Compound	Case	Theory	Remark	Energy of substitutional Ge paired with an Ir-site vacancy, relative to the lowest-energy Ge state there [eV]
Ge diffusion along the coincidence interface of Ir(111) with Ti-terminated TiN(111)	matched at 16:13 surface cells, rotated by 13.9°, TiN strained by 0.8% and 0.8%	RPBE	the same calculation in r2SCAN missed its lab check; an idealized interface; metastable, as the host can rebuild around the defect	0.95